DFT results

V2TeO7 in P212121 / r²SCAN / volume 16.4 Å³ per atom